With DFT (PBEsol), we obtain for B19 WIr(001) surface (4.9 Å thick) a density of states within about 0.2 eV of the Fermi level of 0.959 states/eV per atom.

Calculations on the (10-10) surface of hcp Tc (space group P63/mmc) (9.4 Å film) with vdW-DF yield a density of states within about 0.2 eV of the Fermi level of 1.194 states/eV per atom.

Calculations on the (10-10) surface plane of magnesium plumbide (Mg2Pb) (space group P-3m1) (14.7 Å thick) with DFT (PBEsol) yield a density of states within about 0.2 eV of the Fermi level of 0.486 states/eV per atom.

Calculations on cupric oxide (CuO) (space group P4_2/mmc) with DFT (PBEsol) yield a density of states within about 0.2 eV of the Fermi level of 0.546 states/eV per atom and a mean Fermi velocity of 3.062 10⁵ m/s.

With DFT (PBEsol), we obtain for the (101) surface of PdPb2 (space group I4/mcm) (8.9 Å film) a density of states within about 0.2 eV of the Fermi level of 0.556 states/eV per atom.

With DFT (PBEsol), we obtain for PdAg2ZnAl4(010) surface (space group Amm2) (7.4 Å thick) a density of states within about 0.2 eV of the Fermi level of 0.315 states/eV per atom.

Calculations on β-tin silicon(001) surface (space group I4_1/amd) (12.4 Å thick) with DFT (LDA) (remark: doubtful) yield a density of states within about 0.2 eV of the Fermi level of 0.414 states/eV per atom.

With DFT (PBEsol), we obtain for SrCu2Ga (space group R-3m) a density of states within about 0.2 eV of the Fermi level of 0.482 states/eV per atom and a mean Fermi velocity of 6.256 10⁵ m/s.

With WC, we obtain for the (11-20) surface of YSi2 (space group P6/mmm) (10.2 Å film) a density of states within about 0.2 eV of the Fermi level of 0.369 states/eV per atom.

Calculations on body-centered cubic molybdenum(001) surface (6.3 Å thick) with DFT (LDA) yield a density of states within about 0.2 eV of the Fermi level of 1.445 states/eV per atom.

With DFT (r2SCAN), we obtain for the (11-20) surface of ZrTiN2 (space group R-3m) (6.2 Å film) (remark: doubtful) a density of states within about 0.2 eV of the Fermi level of 0.538 states/eV per atom.

With AM05, we obtain for NbSiC2(11-20) surface (space group R3m) (8.0 Å thick) a density of states within about 0.2 eV of the Fermi level of 0.293 states/eV per atom.

Calculations on the (11-20) surface of W2CSi (space group P-6m2) (10.4 Å film) with DFT (PBE) yield a density of states within about 0.2 eV of the Fermi level of 0.460 states/eV per atom.

Calculations on ScCuSi(10-10) surface (space group P-62m) (16.4 Å thick) with PW91 yield a density of states within about 0.2 eV of the Fermi level of 0.273 states/eV per atom.

With DFT (PBEsol), we obtain for the (001) surface of orthorhombic PtSi (space group Pnma) (11.8 Å film) a density of states within about 0.2 eV of the Fermi level of 0.276 states/eV per atom.

With DFT (PBE), we obtain for CoFe(11-20) surface (space group R-3m) (5.1 Å thick) a density of states within about 0.2 eV of the Fermi level of 1.186 states/eV per atom, a spin polarisation near the Fermi level of -69.71 % and a largest spin moment on one atom of 2.924 μB.

With DFT (r2SCAN), we obtain for aluminum antimonide (AlSb) (space group Cmcm) (remark: doubtful: it relaxed to a cell whose proportions differ from the given one's by over 8%) a density of states within about 0.2 eV of the Fermi level of 0.379 states/eV per atom and a mean Fermi velocity of 7.584 10⁵ m/s.

Calculations on ordered Mg0.5Cd0.5(110) surface (space group Pmma) (6.9 Å thick) with DFT (PBE) yield a density of states within about 0.2 eV of the Fermi level of 0.418 states/eV per atom.

Calculations on fcc indium(111) surface (8.3 Å thick) with DFT (PBE) (remark: doubtful) yield a density of states within about 0.2 eV of the Fermi level of 0.602 states/eV per atom.

Calculations on the (001) surface of MnS2 (space group Pa-3) (10.9 Å film) with DFT (PBEsol) yield a density of states within about 0.2 eV of the Fermi level of 0.767 states/eV per atom, a spin polarisation near the Fermi level of -54.37 % and a largest spin moment on one atom of 2.762 μB.

Calculations on the (010) surface of Au3In2Bi (space group C2/m) (8.1 Å film) with PBEsol+D3(BJ) yield a density of states within about 0.2 eV of the Fermi level of 0.377 states/eV per atom.

With DFT (PBEsol), we obtain for ScVB2(100) surface (space group Pmn2_1) (6.1 Å thick) a density of states within about 0.2 eV of the Fermi level of 0.501 states/eV per atom.

Calculations on ordered PdGe0.5Si0.5(100) surface (space group Pmn2_1) (7.0 Å thick) with DFT (LDA) yield a density of states within about 0.2 eV of the Fermi level of 0.354 states/eV per atom.

With DFT (PBE), we obtain for a thin film exposing the (100) face of Zr3Si2 (t ≈ 11 Å, outermost Si atoms replaced with C) a density of states within about 0.2 eV of the Fermi level of 0.745 states/eV per atom.